First-principles data

crystal, case, method, remark, result
a Se vacancy with added 2 H near the interface of amorphous HfO2 on monolayer WSe2, 1.6 Å into the monolayer WSe2 from interface 1, HSE06+D3(BJ), one site in one model; this method missed its lab check, "A_iso(183W) of the atom with the highest spin population, q = +1 2.3 MHz"
"hydroxylated monoclinic HfO2(-111), with 2.3 terminal OH and 2.3 bridging OH per nm²", "Si atom (in Cl3Si; bonded to 3 Cl, and to 2 O of the surface) of the adsorbed product of the step O-H* + SiCl4 → O-SiCl3* + HCl, coverage 0.76 per nm²", r2SCAN ΔSCF on r2SCAN+rVV10 geometries, "its lab check passed, but had no case like this; the product may have lower forms", "Si 2p3/2 BE (vs. E_vac of the adsorbate-free surface, one-point calibration to experiment) 107.69 eV"
Ti(NH)Cl₄ adsorbed on the N/Ti termination of TiN(100), -, rev-vdW-DF2, -, minimum adsorbate–surface Ti–N distance 2.23 angstrom; shortest adsorbate-surface Ti-Ti bond length 2.97 angstrom; minimum adsorbate–surface Cl–Ti distance 2.42 angstrom; minimum adsorbate–surface N–Ti distance 1.95 angstrom; max. Ti-Cl bond length (adsorbate) 2.62 angstrom; intra-adsorbate Ti–N bond length 1.86 angstrom
InGaZnO₄ in the amorphous phase, "In atom (with a share of the trapped electrons; neighbours O at 2.10, 2.18 and 2.20 Å; nearest metal Zn at 2.66 Å; 2.08 Å from the defect) at an O vacancy (charge 0; the missing O was bonded to 2 Ga and 1 Zn; nearest metals In at 2.1 Å, Zn at 2.1 Å, Ga at 2.2 Å, Ga at 2.9 Å and In at 3.2 Å)", r2SCAN meta-GGA, not checked against measurements; a learned potential made the glass; with the core hole its sign may differ, initial-state chemical shift of the In 1s binding energy from its mean in the defect-free film -0.06 eV; initial-state In 1s core-level shift (CLS) from the same atom's binding energy in the pristine structure -0.45 eV